Q: What does hybrid DFT (HSE06) give for a substitutional Be impurity at the Si site in 3C-silicon carbide (space group F-43m) (charge state -1, 1 unpaired electron) (remark: its small supercell probably lowers the symmetry; from a small supercell, whose images affect the defect strongly)?
A: The on-site force constant of Be (softest direction) is 6.6 eV/Å², the on-site force constant of Be (intermediate direction) is 13.1 eV/Å² and the on-site force constant of Be (stiffest direction) is 13.2 eV/Å².